Simulation summary

PBE predicts that LiTaO3 (space group Cmcm) has a total energy with respect to the R3c structure of 146.7 meV per atom. PBE+D3(BJ) predicts that cubic AlBiO₃ has a total energy with respect to the R3c structure of 54.95 meV per atom.